With PET-OMat-S (machine-learned potential), we obtain for HfMo2N3 (C2/m, no. 12) a polycrystalline shear modulus in the Voigt-Reuss-Hill approximation of 175.7 GPa, a polycrystalline Young's modulus (Hill) of 439.4 GPa, a Poisson's ratio (Voigt–Reuss–Hill average) of 0.251, a polycrystalline longitudinal sound velocity of 7.039 km/s, an aggregate shear-wave velocity V_S of 4.059 km/s and a Debye temperature from elastic constants of 608.8 K. Calculations on FeCoB (Fmmm) with SCAN yield a DOS within ~0.2 eV of E_F of 0.520 states/eV per atom, a spin polarisation in the vicinity of the Fermi level of -58.22 % and a largest single-site spin moment (m_max) of 2.401 μB.